First-principles data

Nb₅Sr₃O₁₅ (P4/mbm) | r2SCAN meta-GGA | RMS Fermi velocity vF,rms: 4.60 10⁵ m/s | plasma frequency along the a axis: 1.28 eV | intraband plasma frequency for b-axis polarisation: 1.28 eV | c-axis plasma energy ħω_p: 3.39 eV
hexagonal Pd₂Ge | r2SCAN meta-GGA | RMS Fermi velocity vF,rms: 7.97 10⁵ m/s